Simulation summary

C4 Co1 Sc3 (#71) was studied in r2SCAN+rVV10, where its volumetric mass density equals 4.57 g/cm³, its ΔE vs. competing phases equals -57 meV per atom, its cohesive energy Ec equals 6.62 eV/atom and its total DOS at the Fermi energy equals 0.26 per eV per atom.
Within DFT (r2SCAN), Au1 Cu2 (#63) is found to have a volumetric mass density of 13.22 g/cm³, a ΔE vs. competing phases of 5 meV per atom, a cohesive energy Ec of 3.78 eV/atom and a total DOS at the Fermi energy of 0.29 per eV per atom.
When FeVO4 (P-1) is measured, the density is 3.68 g/cm³. FeVO4-II was studied in r2SCAN+U, where its volumetric mass density equals 3.96 g/cm³ and its ΔE vs. competing phases equals 4 meV per atom.
AgCu8Hg4Si3Te8Se8 (C2) was studied in r2SCAN+rVV10, where its volumetric mass density equals 6.55 g/cm³, its ΔE vs. competing phases equals 68 meV per atom, its cohesive energy Ec equals 3.16 eV/atom and its total DOS at the Fermi energy equals 0.36 per eV per atom.
Hf3 Te2 (#139) was studied in r2SCAN+rVV10, where its volumetric mass density equals 10.59 g/cm³, its ΔE vs. competing phases equals -30 meV per atom, its cohesive energy Ec equals 5.74 eV/atom and its total DOS at the Fermi energy equals 0.37 per eV per atom.
Ag1 O2 Sm1 (#166) was studied in hybrid DFT (HSE06), where its volumetric mass density equals 6.78 g/cm³ and its ΔE vs. competing phases equals -15 meV per atom.
Ag1 Si3 Tb2 (#69) was studied in DFT (r2SCAN), where its volumetric mass density equals 7.10 g/cm³, its ΔE vs. competing phases equals -32 meV per atom and its total DOS at the Fermi energy equals 0.24 per eV per atom.
Within DFT (r2SCAN), Mn1 Ni2 (#71) is found to have a volumetric mass density of 8.38 g/cm³, a ΔE vs. competing phases of 105 meV per atom, a cohesive energy Ec of 4.31 eV/atom and a total DOS at the Fermi energy of 0.90 per eV per atom.
Within DFT (r2SCAN), Ag1 In1 Pu1 (#187) is found to have a volumetric mass density of 11.13 g/cm³, a ΔE vs. competing phases of -21 meV per atom, a cohesive energy Ec of 3.17 eV/atom and a total DOS at the Fermi energy of 0.55 per eV per atom.
N4 Zn1 Zr6 (#63) was studied in DFT (r2SCAN), where its volumetric mass density equals 7.07 g/cm³, its ΔE vs. competing phases equals 18 meV per atom, its cohesive energy Ec equals 6.49 eV/atom and its total DOS at the Fermi energy equals 0.34 per eV per atom.
NaCd2InTe4 (I-42m) was studied in r2SCAN+rVV10, where its volumetric mass density equals 5.03 g/cm³, its ΔE vs. competing phases equals 25 meV per atom and its cohesive energy Ec equals 2.64 eV/atom.
Ni3RuGe2 (Pmc21) was studied in DFT (r2SCAN), where its volumetric mass density equals 9.52 g/cm³, its ΔE vs. competing phases equals 16 meV per atom, its cohesive energy Ec equals 4.91 eV/atom and its total DOS at the Fermi energy equals 0.39 per eV per atom.
Cu16 Fe1 La7 O32 (#5) was studied in hybrid DFT (HSE06), where its volumetric mass density equals 6.47 g/cm³ and its ΔE vs. competing phases equals 49 meV per atom.
Hf1 Mg2 O4 (#91) was studied in DFT (r2SCAN), where its volumetric mass density equals 5.91 g/cm³ and its cohesive energy Ec equals 6.30 eV/atom.
When CdGa2S4 (I-4) is measured, the density is 4.03 g/cm³ (defect chalcopyrite). defect chalcopyrite CdGa2S4 was studied in DFT (r2SCAN), where its volumetric mass density equals 3.95 g/cm³, its ΔE vs. competing phases equals -30 meV per atom and its cohesive energy Ec equals 3.50 eV/atom.
Within r2SCAN+U, SrMn(SeO3)2 (P21/c) is found to have a volumetric mass density of 4.14 g/cm³ and a ΔE vs. competing phases of -5 meV per atom.
Within r2SCAN+rVV10, Er1 In1 Te2 (#166) is found to have a volumetric mass density of 6.80 g/cm³ and a ΔE vs. competing phases of 21 meV per atom.
Within r2SCAN+U, Mo1 O4 Sr2 (#64) is found to have a volumetric mass density of 5.49 g/cm³ and a ΔE vs. competing phases of -6 meV per atom.
Within DFT (r2SCAN), Au1 Ca4 Cd3 (#123) is found to have a volumetric mass density of 5.42 g/cm³, a ΔE vs. competing phases of 16 meV per atom, a cohesive energy Ec of 2.35 eV/atom and a total DOS at the Fermi energy of 0.62 per eV per atom.
YHfF7 (P21) was studied in DFT (r2SCAN), where its volumetric mass density equals 4.81 g/cm³, its ΔE vs. competing phases equals 14 meV per atom and its cohesive energy Ec equals 6.09 eV/atom.
C8 Mn1 Sc15 (#156) was studied in DFT (r2SCAN), where its volumetric mass density equals 3.24 g/cm³, its ΔE vs. competing phases equals 50 meV per atom, its cohesive energy Ec equals 5.71 eV/atom and its total DOS at the Fermi energy equals 0.31 per eV per atom.
Within r2SCAN+D4, As1 Ge1 Te2 Zr2 (#115) is found to have a volumetric mass density of 6.75 g/cm³, a ΔE vs. competing phases of 21 meV per atom and a total DOS at the Fermi energy of 0.25 per eV per atom.
Ba2 O3 Pd1 (#71) was studied in r2SCAN+rVV10, where its volumetric mass density equals 6.87 g/cm³, its ΔE vs. competing phases equals -67 meV per atom and its cohesive energy Ec equals 5.15 eV/atom.
Within r2SCAN+U, MgNiGe2O6 (C2/c) is found to have a volumetric mass density of 4.98 g/cm³ and a ΔE vs. competing phases of 13 meV per atom.